First-principles data

Within HSE06, substitutional vanadium on the indium site in c-diindium trioxide (charge 0, spin 1, on the In site with 6 O at a mean 2.19 Å, about C2 symmetry, nucleus: In with 6 O at 2.14 to 2.23 Å, 3.33 Å from the atom with the most spin, mean of 2 alike) (remark: the sign means little, as η is near 1) is found to have a NQCC of ¹¹⁵In of 96.0 MHz and an EFG asymmetry parameter η of 0.93.